r2SCAN+U predicts that MoO(OH) in R3m, #160 has a volume of 10.5 Å³/atom.